Simulation summary

1. HfCo3Si2 (space group P6/mmm, No. 191): r2SCAN mean ε2 over 800–2500 nm (interband only, no Drude term) 26
2. Sc2Cu4ZnGa3 (space group P-4m2, No. 115): r2SCAN ΔE_f -0.33 eV atom⁻¹
3. PdVSe5 (space group Cmcm): r2SCAN+rVV10 ρλ product along the least favorable axis 583 ×10⁻¹⁶ Ω m²
4. ternary skutterudite Co2Sn3Se3: r2SCAN valence-band separation E_v1 − E_v2 0.41 eV
5. Fe2Ni (space group P-3m1): r2SCAN cell volume per atom 11.5 Å^3/atom
6. IrCuGa2 (space group Cmme): r2SCAN CIE L* 77, CIELAB a* 1, CIELAB b* (+ yellow, − blue) 0.00, CIELAB chroma 1
7. Ra2PuO2(PO4)2 (space group C2/m): r2SCAN+U magnetic moment per atom 0.13 μB per atom
8. ordered LaSn0.5Si0.5 (space group Amm2, No. 38): r2SCAN G-modulus 35.0 GPa, Young's modulus E 88.2 GPa, Poisson's coefficient ν 0.26, ρ 6.07 g cm⁻³, bulk modulus −V(∂P/∂V) 60.1 GPa, elastic anisotropy index Aᵁ 0.68